compound  symmetry  system  theory  result  experiment
C1 Si5  Imm2  C-site B (B_C), x_B = 11.1%  PBEsol  unit-cell edge length a 3.516 angstrom; lattice parameter b 10.83 angstrom; cell length c 5.135 angstrom; doped-site bond distance d_avg, averaged over the 4 nearest neighbours 2.010 angstrom; lattice volume change on a per-atom basis 0.541 %  -
Mg3 Pb1 Se2 Te2  R3m  Mg-site Ga (Ga_Mg) (site 1 of 3), 1-in-12 replacement  PBE  unit-cell edge length a 4.167 angstrom; cell length c 41.36 angstrom; doped-site bond distance d_avg, averaged over the 6 nearest neighbours 2.909 angstrom; lattice volume change on a per-atom basis 0.134 %  -
B3 AlAs  -  Al-site Ga (Ga_Al), 1-in-27 replacement  PBE  unit-cell edge length a 5.733 angstrom; doped-site bond distance d_avg, averaged over the 4 nearest neighbours 2.492 angstrom; lattice volume change on a per-atom basis 0.036 %  -
lead titanium tin oxide (Pb₂TiSnO₆)  I4mm  -  PBE  unit-cell edge length a 5.486 angstrom; cell length c 9.904 angstrom; ρ 7.543 g cm⁻³; average nearest-neighbor distance ⟨d_NN⟩ 2.039 angstrom; average nearest-neighbor distance around Pb (CN = 4) 2.504 angstrom  -
C1 Pb1 S1 Si1  R3m  -  PBE+D3(BJ)  unit-cell edge length a 3.564 angstrom; cell length c 23.68 angstrom; ρ 5.343 g cm⁻³; average nearest-neighbor distance ⟨d_NN⟩ 2.033 angstrom; average interlayer spacing 7.892 angstrom  -
lutetium scandium phosphide (LuScP₂)  P4/mmm  -  PBE  unit-cell edge length a 3.833 angstrom; cell length c 5.420 angstrom; ρ 5.879 g cm⁻³; average nearest-neighbor distance ⟨d_NN⟩ 2.710 angstrom; closest atom–atom distance 2.710 angstrom  -
intermetallic TiCoCuAl  P4mm  -  PBEsol  unit-cell edge length a 2.810 angstrom; cell length c 6.434 angstrom; ρ 6.452 g cm⁻³; average nearest-neighbor distance ⟨d_NN⟩ 2.498 angstrom; closest atom–atom distance 2.475 angstrom  -
intermetallic Pt₃Sn  Cmmm  -1.5% biaxial strain in the (110) plane  PBEsol  unit-cell edge length a 5.581 angstrom; lattice parameter b 5.771 angstrom; cell length c 3.946 angstrom  -
lanthanum yttrium aluminum oxide (LaYAl₂O₆)  R32  Y-site Sc (Sc_Y), 1-in-4 replacement  PBE  unit-cell edge length a 5.348 angstrom; cell length c 13.00 angstrom; doped-site bond distance d_avg, averaged over the 3 nearest neighbours 2.143 angstrom; lattice volume change on a per-atom basis -0.553 %  -
tungsten molybdenum silicide (WMoSi₄)  P2  -  r2SCAN  unit-cell edge length a 4.583 angstrom; lattice parameter b 7.940 angstrom; cell length c 6.597 angstrom  -
Ga4 S1 Se3  P3m1  -  PBE+D3(BJ)  unit-cell edge length a 3.738 angstrom; cell length c 15.75 angstrom  -
Cd2 S1 Se1  R3̄m  -  PBE  unit-cell edge length a 3.963 angstrom; cell length c 19.45 angstrom; ρ 6.323 g cm⁻³; average nearest-neighbor distance ⟨d_NN⟩ 2.787 angstrom; closest atom–atom distance 2.769 angstrom  -
PdZnAl4  I222  Ga substituting for Zn, under -1.2% of biaxial strain in the (100) plane, 1 in 4  PBE  unit-cell edge length a 4.961 angstrom; lattice parameter b 6.162 angstrom; cell length c 6.314 angstrom; doped-site bond distance d_avg, averaged over the 10 nearest neighbours 2.665 angstrom; lattice volume change on a per-atom basis 0.265 %  -
Cu2Sb  P4/nmm  -  PBE  unit-cell edge length a 4.033 angstrom; cell length c 6.153 angstrom; ρ 8.260 g cm⁻³; average nearest-neighbor distance ⟨d_NN⟩ 2.619 angstrom; closest atom–atom distance 2.593 angstrom  a = 4 Å (tP6), density = 8.42 g/cm³ (cuprostibite, calculated from cell, natural mineral, X-ray)
Ga7As3Sb4  Cm  -  r2SCAN  unit-cell edge length a 18.23 angstrom; lattice parameter b 4.204 angstrom; cell length c 10.28 angstrom; ∠(a, c) of the conventional cell 111.8 degrees  -
magnesium zinc oxide (MgZn₃O₄)  R3m  -  PBE  unit-cell edge length a 3.267 angstrom; cell length c 31.89 angstrom  -
lead tin selenide (Pb₄SnSe₅)  C2/m  -  PBEsol  unit-cell edge length a 7.431 angstrom; lattice parameter b 4.290 angstrom; cell length c 17.71 angstrom  -
In3As2Sb  P3m1  S substituting for Sb, 1 in 4  PBEsol  unit-cell edge length a 4.400 angstrom; cell length c 10.70 angstrom; doped-site bond distance d_avg, averaged over the 4 nearest neighbours 2.671 angstrom; lattice volume change on a per-atom basis -1.489 %  -
C1 Ga2 S1  R3m  S-site Se (Se_S), 1-in-7 replacement  PBE+D3(BJ)  unit-cell edge length a 3.523 angstrom; cell length c 18.51 angstrom; doped-site bond distance d_avg, averaged over the 4 nearest neighbours 2.492 angstrom; lattice volume change on a per-atom basis 1.094 %  -
indium gallium aluminum nitride (In₂GaAlN₄)  Cm  -  PBE  unit-cell edge length a 12.36 angstrom; lattice parameter b 3.361 angstrom; cell length c 5.865 angstrom; ρ 5.886 g cm⁻³; average nearest-neighbor distance ⟨d_NN⟩ 1.989 angstrom; ∠(a, c) of the conventional cell 117.7 degrees  -
S1 Sb2 Te2  -  ultrathin sheet  PBE  unit-cell edge length a 4.155 angstrom; lattice parameter b 15.04 angstrom; separation of the outermost nuclei along the surface normal 7.258 angstrom  -
In2Ga3As5  Cm  Zn substituting for In (site 2 of 2), 1 in 6  r2SCAN  unit-cell edge length a 7.105 angstrom; lattice parameter b 4.105 angstrom; cell length c 16.98 angstrom; doped-site bond distance d_avg, averaged over the 4 nearest neighbours 2.430 angstrom; lattice volume change on a per-atom basis -1.996 %  -
intermetallic Ni₃Sn  Pmmn  -  PBE  unit-cell edge length a 4.274 angstrom; lattice parameter b 5.343 angstrom; cell length c 4.556 angstrom; ρ 9.411 g cm⁻³; average nearest-neighbor distance ⟨d_NN⟩ 2.563 angstrom; closest atom–atom distance 2.542 angstrom  -
GaAlO3  Cm  -  PBEsol  unit-cell edge length a 12.07 angstrom; lattice parameter b 2.983 angstrom; cell length c 5.723 angstrom; ∠(a, c) of the conventional cell 103.8 degrees  -